Computed values

## bare, unpassivated (001) surface of the monoclinic polymorph of HfO₂, C atom (in C6H15O3Si; bonded to 2 H, O and C; C-O 1.45 Å, C-C 1.51 Å; one of 2 alike) of reacted Si(OEt)4 (split into C6H15O3Si (on Hf and O) and C2H5O (on Hf)), coverage 0.95 × 10¹⁴ cm⁻²
PBEsol ΔSCF on r²SCAN+rVV10 geometries results
remark: not checked against measurements; the surface is metastable, as it has a lower form; other products may be lower
ΔE_B C 1s (ref. C bonded to 2 H, O and C in gaseous TEOS): 0.62 eV